Crystal  Case  Method  Kinetic energy of the TiF along the normal (at 120.68 fs) [eV]  Kinetic energy of the TiF along the normal (at 151.56 fs) [eV]
TiN(100) after 1.4 per nm² N-to-3 F replacements on the bare surface  recoil ejection of TiF from the surface, centre-of-mass kick of 8.397 eV on TiF along the outward normal, anchored by 4 Ti-N and 1 Ti-F bonds, Ti lying 1.79 Å under the highest atom, 0.71 nm² cell, 0 K, one trajectory  r2SCAN molecular dynamics  0.98  0.79